Within r2SCAN, Ce3AlN (Pm-3m, #221) is found to have a magnetic moment per atom of 0.57 μB/atom.